DFT results

Within LAK on r²SCAN geometries, an O atom (bonded to 2 In and 2 Ga; 2.92 Å from the defect) at an O vacancy holding one H (charge -1; as H on metal; the missing O was bonded to 2 In and 2 Zn; nearest metals Zn at 2.1 Å, In at 2.2 Å, In at 2.3 Å, Zn at 2.3 Å and Ga at 3.4 Å) in low-density non-crystalline InGaZnO<sub>4</sub> (mass density 5.24 g/cm³) (remark: such values missed their lab check; a learned potential made the glass; it may ionize in a larger cell; metals trap two of the electrons, and in HSE06 such forms are almost never as stable as charge +1; the sign means little, as η is near 1) is found to have a ¹⁷O quadrupole coupling C_Q (eQV_zz/h) of 2.39 MHz. An O atom (neighbours Zn at 2.00 Å (which has 5 O), Zn at 2.05 Å (4 O), In at 2.10 Å (5 O), In at 2.12 Å (5 O); H at 2.23 Å; 2.23 Å from the defect) at interstitial H (charge -1; as H on metal; nearest metals Ga at 1.6 Å, Zn at 1.9 Å, Zn at 2.3 Å, In at 3.0 Å and Zn at 3.2 Å) in amorphous In-Ga-Zn oxide (In:Ga:Zn = 1:1:2) was studied in LAK on r²SCAN geometries (remark: such values missed their lab check; a learned potential made the glass; usually not the lowest form at this charge; includes a lasting rearrangement of the glass), where its ¹⁷O quadrupole coupling C_Q (eQV_zz/h) equals 3.03 MHz and its electric field gradient asymmetry parameter equals 0.38. An O atom (bonded to 1 In, 1 Ga and 2 Zn at 1.88 to 2.15 Å) in amorphous In-Ga-Zn oxide (In:Ga:Zn = 5:1:6) (defect-free, quenched sample 2) was studied in LAK on r²SCAN geometries (remark: such values missed their lab check; a learned potential made the glass), where its ¹⁷O quadrupole coupling C_Q (eQV_zz/h) equals 1.66 MHz. Within HSE06 on r²SCAN geometries, an O atom (bonded to 1 In and 3 Zn; 3.89 Å from the defect) at an O vacancy (charge 0; the missing O was bonded to 1 In and 3 Zn; nearest metals Zn at 1.7 Å, In at 1.9 Å, Zn at 1.9 Å, Zn at 2.2 Å and Zn at 3.0 Å) in amorphous In-Zn-O with In:Zn = 1:3 (remark: such values missed their lab check; a learned potential made the glass; it may ionize in a larger cell) is found to have a ¹⁷O quadrupole coupling C_Q (eQV_zz/h) of 2.73 MHz. Within LAK on r²SCAN geometries, an O atom (bonded to 3 In at 2.02 to 2.10 Å) in amorphous In-Ga-Zn oxide (In:Ga:Zn = 5:1:3) (defect-free, quenched sample 2) (remark: such values missed their lab check; a learned potential made the glass) is found to have a ¹⁷O quadrupole coupling C_Q (eQV_zz/h) of 4.77 MHz. Within LAK on r²SCAN geometries, an O atom (bonded to 3 Ga; 2.55 Å from the defect) at an O vacancy (charge +2; the missing O was bonded to 4 Ga; nearest metals Ga at 1.9 Å, Ga at 2.1 Å, Ga at 2.4 Å, Ga at 2.6 Å and Ga at 3.1 Å) in am-Ga<sub>2</sub>O<sub>3</sub> (remark: such values missed their lab check; a learned potential made the glass) is found to have a ¹⁷O quadrupole coupling C_Q (eQV_zz/h) of 6.22 MHz. An O atom (bonded to 1 Ga and 3 Zn at 1.84 to 2.13 Å) in a-InGaZnO (In:Ga:Zn = 1:3:6) (no defects, quench #1) was studied in r2SCAN (remark: such values missed their lab check; a learned potential made the glass), where its ¹⁷O quadrupole coupling C_Q (eQV_zz/h) equals 2.66 MHz and its electric field gradient asymmetry parameter equals 0.53. Within r²SCAN with semicore states, an O atom (bonded to 3 Ga at 1.85 to 1.97 Å) (the lower in coupling of 2 such) in amorphous Ga-Zn-O with Ga:Zn = 5:1 (no defects, quench #2) (remark: such values missed their lab check; a learned potential made the glass) is found to have a ¹⁷O quadrupole coupling C_Q (eQV_zz/h) of 5.76 MHz. An O atom (bonded to 2 Ga and 1 Zn; 1.93 Å from the defect) at interstitial H (charge -1; as a hydroxyl; nearest metals Zn at 2.5 Å, Ga at 2.6 Å, Zn at 2.6 Å, Zn at 2.6 Å and Zn at 2.6 Å) in amorphous Ga-Zn-O with Ga:Zn = 1:1 was studied in r2SCAN (remark: such values missed their lab check; a learned potential made the glass; it may ionize in a larger cell; metals trap two of the electrons, and in HSE06 such forms are almost never as stable as charge +1; includes a lasting rearrangement of the glass), where its ¹⁷O quadrupole coupling C_Q (eQV_zz/h) equals 5.18 MHz and its electric field gradient asymmetry parameter equals 0.22. Within LAK on r²SCAN geometries, an O atom (bonded to 2 Ga and 1 Zn; 2.67 Å from the defect) at interstitial H (charge -1; as H on metal; nearest metals Zn at 1.7 Å, Zn at 1.7 Å, Ga at 2.8 Å, Ga at 3.0 Å and Ga at 3.4 Å) in amorphous In-Ga-Zn oxide (In:Ga:Zn = 1:3:2) (remark: such values missed their lab check; a learned potential made the glass; usually not the lowest form at this charge) is found to have a ¹⁷O quadrupole coupling C_Q (eQV_zz/h) of 5.72 MHz. An O atom (bonded to 2 In and 2 Zn at 2.03 to 2.22 Å) in amorphous In-Zn-O with In:Zn = 1:1 (no defects, quench #4) was studied in r²SCAN with semicore states (remark: such values missed their lab check; a learned potential made the glass), where its ¹⁷O quadrupole coupling C_Q (eQV_zz/h) equals 1.86 MHz. An O atom (bonded to 3 In and 1 Ga; 2.78 Å from the defect) at interstitial H (charge -1; as a hydroxyl; nearest metals Zn at 2.4 Å, Ga at 2.5 Å, Zn at 3.0 Å, In at 3.2 Å and Ga at 3.3 Å) in a-InGaZnO (In:Ga:Zn = 4:2:3) was studied in LAK on r²SCAN geometries (remark: such values missed their lab check; a learned potential made the glass; it may ionize in a larger cell; metals trap two of the electrons, and in HSE06 such forms are almost never as stable as charge +1; includes a lasting rearrangement of the glass), where its ¹⁷O quadrupole coupling C_Q (eQV_zz/h) equals -2.67 MHz. An O atom (bonded to 3 In and 1 Zn; 3.40 Å from the defect) at an O vacancy (charge +2; the missing O was bonded to 1 In, 1 Ga and 2 Zn; nearest metals Zn at 1.9 Å, In at 2.4 Å, Zn at 2.8 Å, Ga at 2.8 Å and Ga at 3.6 Å) in amorphous In-Ga-Zn oxide (In:Ga:Zn = 2:1:1) was studied in LAK on r²SCAN geometries (remark: such values missed their lab check; a learned potential made the glass; includes a lasting rearrangement of the glass), where its ¹⁷O quadrupole coupling C_Q (eQV_zz/h) equals 2.09 MHz. An O atom (bonded to 3 In and 1 Ga; to 2 In and 1 Ga without the defect; 2.81 Å from the defect) at an O vacancy holding one H (charge +1; as H on metal; the missing O was bonded to 4 In; nearest metals In at 2.1 Å, In at 2.2 Å, In at 2.3 Å, Ga at 3.3 Å and In at 3.6 Å) in amorphous In-Ga oxide (In:Ga = 1:2) was studied in HSE06 on r²SCAN geometries (remark: such values missed their lab check; a learned potential made the glass), where its ¹⁷O quadrupole coupling C_Q (eQV_zz/h) equals 5.67 MHz. An O atom (bonded to 1 In and 3 Ga at 1.89 to 2.20 Å) in amorphous In-Ga-O with In:Ga = 1:1 (no defects, quench #3) was studied in r²SCAN with semicore states (remark: such values missed their lab check; a learned potential made the glass; the sign means little, as η is near 1), where its ¹⁷O quadrupole coupling C_Q (eQV_zz/h) equals -2.14 MHz. An O atom (bonded to 1 In, 1 Ga and 2 Zn at 1.87 to 2.18 Å) in a-InGaZnO (In:Ga:Zn = 2:1:3) (no defects, quench #1) was studied in r2SCAN (remark: such values missed their lab check; a learned potential made the glass), where its ¹⁷O quadrupole coupling C_Q (eQV_zz/h) equals 2.04 MHz and its electric field gradient asymmetry parameter equals 0.66. Within r2SCAN, an O atom (bonded to 2 In and 1 Ga; 2.10 Å from the defect) at interstitial H (charge +1; as a hydroxyl; nearest metals In at 2.7 Å, In at 2.8 Å, In at 2.9 Å, In at 2.9 Å and In at 3.0 Å) in a-InGaZnO (In:Ga:Zn = 2:3:1) (remark: such values missed their lab check; a learned potential made the glass) is found to have a ¹⁷O quadrupole coupling C_Q (eQV_zz/h) of 5.19 MHz and an electric field gradient asymmetry parameter of 0.39. An O atom (bonded to 2 Ga and 1 Zn at 1.84 to 1.90 Å) in amorphous Ga-Zn-O with Ga:Zn = 2:1 (no defects, quench #2) was studied in r2SCAN (remark: such values missed their lab check; a learned potential made the glass), where its ¹⁷O quadrupole coupling C_Q (eQV_zz/h) equals 5.31 MHz and its electric field gradient asymmetry parameter equals 0.56. Within r2SCAN, an O atom (bonded to 4 In; 3.23 Å from the defect) at interstitial H (charge -1; as a hydroxyl; nearest metals Zn at 2.6 Å, In at 2.7 Å, In at 2.8 Å, Zn at 2.9 Å and In at 3.1 Å) in amorphous In-Zn-O with In:Zn = 2:1 (remark: such values missed their lab check; a learned potential made the glass; it may ionize in a larger cell; metals trap two of the electrons, and in HSE06 such forms are almost never as stable as charge +1) is found to have a ¹⁷O quadrupole coupling C_Q (eQV_zz/h) of -1.19 MHz and an electric field gradient asymmetry parameter of 0.70. An O atom (bonded to 3 Ga at 1.85 to 1.92 Å) in a-InGaZnO (In:Ga:Zn = 1:4:1) (no defects, quench #2) was studied in r²SCAN with semicore states (remark: such values missed their lab check; a learned potential made the glass), where its ¹⁷O quadrupole coupling C_Q (eQV_zz/h) equals 3.99 MHz. An O atom (bonded to 2 In, 1 Ga and 1 Zn at 1.97 to 2.21 Å) in a-InGaZnO (In:Ga:Zn = 2:2:1) (no defects, quench #2) was studied in HSE06 on r²SCAN geometries (remark: such values missed their lab check; a learned potential made the glass), where its ¹⁷O quadrupole coupling C_Q (eQV_zz/h) equals 1.95 MHz. An O atom (neighbours Ga at 1.82 Å (which has 4 O), Ga at 1.89 Å (4 O), Zn at 1.93 Å (4 O); 3.48 Å from the defect) at interstitial H (charge -1; as H on metal; nearest metals Zn at 1.7 Å, Zn at 1.7 Å, Zn at 2.8 Å, Ga at 2.8 Å and Zn at 3.1 Å) in amorphous Ga-Zn oxide (Ga:Zn = 1:2) was studied in r2SCAN (remark: such values missed their lab check; a learned potential made the glass; usually not the lowest form at this charge), where its ¹⁷O quadrupole coupling C_Q (eQV_zz/h) equals 6.03 MHz and its electric field gradient asymmetry parameter equals 0.28. An O atom (bonded to 3 In at 2.05 to 2.08 Å) in am-In<sub>2</sub>O<sub>3</sub> (no defects, quench #2) was studied in r²SCAN with semicore states (remark: such values missed their lab check; a learned potential made the glass), where its ¹⁷O quadrupole coupling C_Q (eQV_zz/h) equals 4.82 MHz. Within HSE06 on r²SCAN geometries, an O atom (bonded to 2 Ga and 2 Zn; 3.48 Å from the defect) at interstitial H (charge -1; as a hydroxyl; nearest metals Zn at 2.5 Å, In at 2.6 Å, Ga at 2.6 Å, Zn at 2.6 Å and Zn at 2.7 Å) in a-InGaZnO (In:Ga:Zn = 2:1:2) (remark: such values missed their lab check; a learned potential made the glass; it may ionize in a larger cell; metals trap two of the electrons, and in HSE06 such forms are almost never as stable as charge +1) is found to have a ¹⁷O quadrupole coupling C_Q (eQV_zz/h) of 1.75 MHz.